GGA-PBEsol run on Mg2Ir3Zn3 [Amm2] finished: heat of formation = -0.23 eV per atom
r2SCAN+SOC run on BiTiZn [I4/mmm, No. 139] finished: heat of formation = -0.17 eV per atom